[HSE06] rhombohedral AlLaO3 (#167), Zn(Al), ground-state structure at each charge state q (remark: rough, as the host's stress is far from linear; the supercell may bias an open shell's anisotropy; it may have changed its form; not checked against measurements): (0/-1) charge transition level above the VBM at -1.5% hydrostatic volume change = 0.511 eV
[HSE06] α-quartz SiO2 (P3221), Ga on Si's site next to S on O's site, in its lowest form at each charge (remark: the supercell may bias an open shell's anisotropy; not checked against measurements): (0/-1) charge transition level above the VBM at -1.5% hydrostatic volume change = 2.826 eV, (0/-1) charge transition level above the VBM at +1.5% hydrostatic volume change = 2.773 eV, defect level E(0/-1) − E_v, (001) biaxial strain of -2% = 2.868 eV, defect level E(0/-1) − E_v, (001) biaxial strain of +2% = 2.713 eV, ε(0/-1) − E_VBM for the lowest-energy orientation under [100] uniaxial stress at -1% strain = 2.824 eV, ε(0/-1) − E_VBM for the lowest-energy orientation under [100] uniaxial stress at +1% strain = 2.776 eV
[HSE06] rutile SnO2 (#136), Al(Sn)-Al(Sn) complex, ground-state structure at each charge state q (remark: the pair may not be bound; the supercell may bias an open shell's anisotropy; not checked against measurements): (-1/-2) charge transition level above the VBM at -1.5% hydrostatic volume change = 1.546 eV, (-1/-2) charge transition level above the VBM at +1.5% hydrostatic volume change = 1.535 eV, defect level E(-1/-2) − E_v, (001) biaxial strain of -2% = 1.553 eV, defect level E(-1/-2) − E_v, (001) biaxial strain of +2% = 1.523 eV, ε(-1/-2) − E_VBM for the lowest-energy orientation under [100] uniaxial stress at -1% strain = 1.546 eV, ε(-1/-2) − E_VBM for the lowest-energy orientation under [100] uniaxial stress at +1% strain = 1.542 eV
[HSE06] cubic Y2O3 (Ia-3), vanadium (V, which isn't a vacancy) on Y's site, in its lowest form at each charge (remark: the supercell may bias an open shell's anisotropy; a doubtful electronic state; its two charges lie on unlike sites or axes; not checked against measurements): (+1/0) charge transition level above the VBM at -1.5% hydrostatic volume change = 2.637 eV, (+1/0) charge transition level above the VBM at +1.5% hydrostatic volume change = 2.580 eV, charge transition level ε(+1/0) relative to the VBM at -2% biaxial strain in the (001) plane, most favorable defect orientation = 2.636 eV, charge transition level ε(+1/0) relative to the VBM at +2% biaxial strain in the (001) plane, most favorable defect orientation = 2.553 eV, ε(+1/0) − E_VBM for the lowest-energy orientation under [110] uniaxial stress at -1% strain = 2.591 eV, ε(+1/0) − E_VBM for the lowest-energy orientation under [110] uniaxial stress at +1% strain = 2.584 eV
[HSE06] Ge, S(Ge)-Vac(Ge) complex, ground-state structure at each charge state q (remark: the spin is unsure): (0/-1) charge transition level above the VBM at -1.5% hydrostatic volume change = 0.301 eV, (0/-1) charge transition level above the VBM at +1.5% hydrostatic volume change = 0.322 eV, charge transition level ε(0/-1) relative to the VBM at -2% biaxial strain in the (001) plane, most favorable defect orientation = 0.107 eV, charge transition level ε(0/-1) relative to the VBM at +2% biaxial strain in the (001) plane, most favorable defect orientation = 0.100 eV, ε(0/-1) − E_VBM for the lowest-energy orientation under [110] uniaxial stress at -1% strain = 0.196 eV, ε(0/-1) − E_VBM for the lowest-energy orientation under [110] uniaxial stress at +1% strain = 0.273 eV
[HSE06] GaAs (gallium arsenide), Nb(Ga), ground-state structure at each charge state q: (+1/0) charge transition level above the VBM at -1.5% hydrostatic volume change = 0.266 eV, (+1/0) charge transition level above the VBM at +1.5% hydrostatic volume change = 0.274 eV, charge transition level ε(+1/0) relative to the VBM at -2% biaxial strain in the (001) plane, most favorable defect orientation = 0.230 eV, charge transition level ε(+1/0) relative to the VBM at +2% biaxial strain in the (001) plane, most favorable defect orientation = 0.167 eV, ε(+1/0) − E_VBM for the lowest-energy orientation under [110] uniaxial stress at -1% strain = 0.221 eV, ε(+1/0) − E_VBM for the lowest-energy orientation under [110] uniaxial stress at +1% strain = 0.244 eV
[HSE06] GaN (gallium nitride), F(N)-Sc(Ga) complex, ground-state structure at each charge state q (remark: not checked against measurements): (+2/0) charge transition level above the VBM at -1.5% hydrostatic volume change = 2.582 eV, (+2/0) charge transition level above the VBM at +1.5% hydrostatic volume change = 2.605 eV, defect level E(+2/0) − E_v, (001) biaxial strain of -2% = 2.365 eV, ε(+2/0) − E_VBM for the lowest-energy orientation under [100] uniaxial stress at -1% strain = 2.512 eV, ε(+2/0) − E_VBM for the lowest-energy orientation under [100] uniaxial stress at +1% strain = 2.584 eV
[HSE06] ZnO (zinc oxide), Rh(Zn), ground-state structure at each charge state q (remark: not checked against measurements): (+1/0) charge transition level above the VBM at -1.5% hydrostatic volume change = 1.409 eV, (+1/0) charge transition level above the VBM at +1.5% hydrostatic volume change = 1.481 eV, defect level E(+1/0) − E_v, (001) biaxial strain of -2% = 1.206 eV, defect level E(+1/0) − E_v, (001) biaxial strain of +2% = 1.654 eV, ε(+1/0) − E_VBM for the lowest-energy orientation under [100] uniaxial stress at -1% strain = 1.396 eV, ε(+1/0) − E_VBM for the lowest-energy orientation under [100] uniaxial stress at +1% strain = 1.460 eV